First-principles data

r²SCAN run on CdBO2(OH) (P21/c) finished: electron DOS effective mass = 0.45 m₀, effective density of states at the conduction band edge at room temperature = 7.5e+18 cm^-3, ΔE to next CB = 1.78 eV, hole effective mass = 2.1 m₀, m*_DOS,h = 3.1 m₀, effective valence band density of states (300 K) = 1.4e+20 cm^-3
r²SCAN run on Mg3As2 (Ia-3) finished: electron DOS effective mass = 0.51 m₀, effective density of states at the conduction band edge at room temperature = 9.2e+18 cm^-3, ΔE to next CB = 0.00 eV, hole effective mass = 1.1 m₀, m*_DOS,h = 3.8 m₀, effective valence band density of states (300 K) = 1.8e+20 cm^-3
r²SCAN run on BaCaRu2O8 (R-3) finished: electron DOS effective mass = 10 m₀, effective density of states at the conduction band edge at room temperature = 7.9e+20 cm^-3, separation between the lowest conduction band and the next one of the same spin = 0.00 eV, hole effective mass = 14 m₀, m*_DOS,h = 13 m₀, effective valence band density of states (300 K) = 1.2e+21 cm^-3
r²SCAN+rVV10 run on CsRb3K2Bi2 (P3m1) finished: electron DOS effective mass = 0.13 m₀, effective density of states at the conduction band edge at room temperature = 1.1e+18 cm^-3, ΔE to next CB = 1.97 eV, hole effective mass = 3.0 m₀, m*_DOS,h = 7.5 m₀, effective valence band density of states (300 K) = 5.2e+20 cm^-3